Compound	Symmetry	System	Theory	Remark	Result
BaSrLaBiO6 (1-12) surface	#2	terminated by 2 O, with O beneath	r²SCAN	-	E − E_VBM of occupied surface states 0.45 eV; E_CBM − E_SS (lowest unoccupied surface state) 0.33 eV; mean tensile surface stress (τ_11 + τ_22)/2 0.5 N/m
A-type Y2O3	P-3m1	Y vacancy	r²SCAN with HSE06 band edges	further charges may be stable	number of unpaired spins in charge state +2 1; number of unpaired spins in charge state +1 0.00; number of unpaired spins in charge state -1 0.00; number of unpaired spins in charge state -3 0.00
chalcocyanite (CuSO4)	-	(010) surface, terminated by a half layer of Cu, with O beneath, from the bulk band edges	HSE	-	electron affinity (EA) 5.32 eV
Ag2Ta4O11	#167	substitutional N on the O site (N_O), site 36f at 0.03 0.28 0.53	r²SCAN with HSE06 band edges	-	0–0 transition energy for electron capture starting from charge state 0 2.65 eV; relaxation energy for electron capture in charge state 0 0.93 eV; average phonon energy for electron capture in charge state 0 54 meV; lower bound on the Huang–Rhys factor S for electron capture in charge state 0 17.1; classical energy barrier to non-radiative electron capture by the defect in charge state 0 0.80 eV; luminescence peak if a centre of charge 0 captures an electron radiatively 1.72 eV